DFT results

Hf2RuCu in Fm-3m, +0.8% uniaxial strain along [110]
functional: PET-OMAD-S (machine-learned potential)
lowest ω_opt(Γ) (< 0 if imaginary): 91.21 1/cm

tetragonal LaRuIrGa₂ intermetallic in I-4m2
functional: hybrid DFT (HSE06)
lowest ω_opt(Γ) (< 0 if imaginary): 67.00 1/cm

ZrSe2 in R-3m
functional: optB88-vdW
lowest ω_opt(Γ) (< 0 if imaginary): 97.55 1/cm

tetragonal CoPdPt₂N (cobalt palladium platinum nitride) in P4/mmm, on the lattice of CoPdNi2N
functional: hybrid DFT (HSE06)
lowest ω_opt(Γ) (< 0 if imaginary): -57.54 1/cm